SnSiP (space group Cmcm) by r2SCAN+rVV10 → electrons per atom (filled shells, P 3p) 3.7, band centre from the Fermi level (filled shells, P 3p) -4.67 eV
BaInGe (space group P3m1, trigonal) by r2SCAN meta-GGA → electrons per atom (filled shells, Ge 4s) 1.4, band centre from the Fermi level (filled shells, Ge 4s) -8.47 eV, electrons per atom (filled shells, Ge 4p) 3.3, band centre from the Fermi level (filled shells, Ge 4p) -2.41 eV
Ca4AuBiO (space group I4mm, tetragonal) by r2SCAN+rVV10 → electrons per atom (filled shells, Au 5d) 9.9, band centre from the Fermi level (filled shells, Au 5d) -4.84 eV, electrons per atom (filled shells, Bi 6s) 1.8, band centre from the Fermi level (filled shells, Bi 6s) -10.94 eV, electrons per atom (filled shells, Bi 6p) 4.9, band centre from the Fermi level (filled shells, Bi 6p) -2.34 eV
Cu2Mn3Ti(PO4)6 (space group P1, triclinic) by r2SCAN+U → electrons per atom (filled shells, P 3p) 1.0, band centre from the valence band top (filled shells, P 3p) -5.74 eV, electrons per atom (filled shells, O 2p) 5.0, band centre from the valence band top (filled shells, O 2p) -3.56 eV
Rb2CuCl4·2H2O (space group P42/mnm, tetragonal) by r2SCAN+U → electrons per atom (filled shells, H 1s) 0.4, band centre from the valence band top (filled shells, H 1s) -7.32 eV, electrons per atom (filled shells, Cl 3p) 5.7, band centre from the valence band top (filled shells, Cl 3p) -1.11 eV
Zr3Ir2CuAl3 (space group P-62m, hexagonal) by r2SCAN meta-GGA → electrons per atom (filled shells, Al 3p) 2.4, band centre from the Fermi level (filled shells, Al 3p) -3.23 eV
BaAu2In3 (space group C2/m) by r2SCAN meta-GGA → electrons per atom (filled shells, Ba 5p) 6.0, band centre from the Fermi level (filled shells, Ba 5p) -13.78 eV, electrons per atom (filled shells, Au 5d) 9.7, band centre from the Fermi level (filled shells, Au 5d) -4.72 eV, electrons per atom (filled shells, In 5s) 1.3, band centre from the Fermi level (filled shells, In 5s) -5.36 eV
Li2Mn3SbO8 (space group P-1, triclinic) by r2SCAN+U → electrons per atom (filled shells, O 2p) 5.1, band centre from the valence band top (filled shells, O 2p) -3.84 eV
KPrTiO4 (space group P4/nmm) by r2SCAN meta-GGA → electrons per atom (filled shells, K 3p) 6.0, band centre from the valence band top (filled shells, K 3p) -11.75 eV, electrons per atom (filled shells, Pr 5d) 1.2, band centre from the valence band top (filled shells, Pr 5d) -2.01 eV, electrons per atom (filled shells, Ti 3d) 2.0, band centre from the valence band top (filled shells, Ti 3d) -2.82 eV
Cs3Y3PuO8 (space group R-3m, rhombohedral) by r2SCAN+U → electrons per atom (filled shells, Pu 5f) 4.8, band centre from the valence band top (filled shells, Pu 5f) -1.20 eV, electrons per atom (filled shells, O 2p) 5.0, band centre from the valence band top (filled shells, O 2p) -2.34 eV
Cu5Zn2Ge (space group I4/mmm, tetragonal) by r2SCAN meta-GGA → electrons per atom (filled shells, Ge 4p) 3.5, band centre from the Fermi level (filled shells, Ge 4p) -4.29 eV
Zn2Ga5 (space group C2/c, monoclinic) by r2SCAN meta-GGA → electrons per atom (filled shells, Zn 3d) 9.9, band centre from the Fermi level (filled shells, Zn 3d) -7.78 eV, electrons per atom (filled shells, Ga 4s) 1.3, band centre from the Fermi level (filled shells, Ga 4s) -5.86 eV, electrons per atom (filled shells, Ga 4p) 2.2, band centre from the Fermi level (filled shells, Ga 4p) -4.13 eV
PdPtAuZn (space group F-43m, cubic) by r2SCAN meta-GGA → electrons per atom (filled shells, Pd 4d) 9.5, band centre from the Fermi level (filled shells, Pd 4d) -2.69 eV, electrons per atom (filled shells, Pt 5d) 9.3, band centre from the Fermi level (filled shells, Pt 5d) -2.86 eV, electrons per atom (filled shells, Au 5d) 9.7, band centre from the Fermi level (filled shells, Au 5d) -4.44 eV
Pt5InBi (space group P4/mmm) by r2SCAN meta-GGA → electrons per atom (filled shells, Pt 5d) 9.0, band centre from the Fermi level (filled shells, Pt 5d) -3.22 eV, electrons per atom (filled shells, In 5s) 1.1, band centre from the Fermi level (filled shells, In 5s) -7.04 eV, electrons per atom (filled shells, In 5p) 2.1, band centre from the Fermi level (filled shells, In 5p) -4.91 eV
V4Mo3Pt (space group P4/mmm, tetragonal) by r2SCAN meta-GGA → electrons per atom (filled shells, V 3d) 3.8, band centre from the Fermi level (filled shells, V 3d) -2.09 eV, electrons per atom (filled shells, Mo 4d) 5.4, band centre from the Fermi level (filled shells, Mo 4d) -2.44 eV, electrons per atom (filled shells, Pt 5d) 8.7, band centre from the Fermi level (filled shells, Pt 5d) -4.79 eV
RbHgInCl4 (space group P21/m, monoclinic) by r2SCAN+rVV10 → electrons per atom (filled shells, In 5p) 1.4, electrons per atom (filled shells, Cl 3p) 5.5, band centre from the valence band top (filled shells, Cl 3p) -2.57 eV